* alpha-Ga₂O₃ (R3̄c, no. 167), interstitial Ni atom (Niᵢ), charge +2, 2 unpaired electrons: PBEsol Ni self-force constant along the softest principal axis 16.3 eV/Å², on-site force constant of Ni along the intermediate principal axis 16.3 eV/Å², largest eigenvalue of the on-site force-constant matrix of Ni 21.8 eV/Å²